With r2SCAN+rVV10, we obtain for the reaction O-H* + O-SiH3* → (O)2SiH2* + H2 (later ligand exchange; following O-H* + SiH3(NiPr2) → O-SiH3* + HNiPr2; the grafted Si is bonded to one O of the surface) on Si(100)-2×1 saturated with coadsorbed OH and H (one pair per dimer, all OH on one side of the row) (lateral cell size 1.18 nm²) a H···H distance at the TS (bond formation) of 1.15 angstrom, a TS bond length of the new Si-O bond of 1.87 angstrom, a TS bond length of the scissile O-H bond of 1.13 angstrom, a TS bond length of the scissile Si-H bond of 1.70 angstrom and a lower bound on the magnitude of the unstable-mode frequency at the transition state of 1187 cm-1.
Calculations on the reaction H* + H* → H2(g) (recombinative desorption) at neighbouring atoms of two dimers in one row (Ge-H and Ge-H) on otherwise clean Ge(001)-2×1 with one Ga atom at the other end of the first atom's dimer (lateral cell area of 2.56 nm²) with r2SCAN+rVV10 yield a transition-state interatomic distance of the H–H bond made in the reaction of 0.96 angstrom, a TS bond length of the shorter of the two Ge–H bonds that are cleaved of 1.90 angstrom, a TS bond length of the longer of the two Ge–H bonds that are cleaved of 1.91 angstrom and a ν_i(TS), lower bound of 372 cm-1.
With r2SCAN+rVV10, we obtain for the reaction H2 → H* + H* (dissociative adsorption) on bare RuO2(110) facet (lateral cell area of 1.18 nm²) (remark: r2SCAN+rVV10's magnetism here may be an artefact) a TS bond length of the H–H bond that is cleaved of 0.91 angstrom and a ν_i(TS), lower bound of 953 cm-1.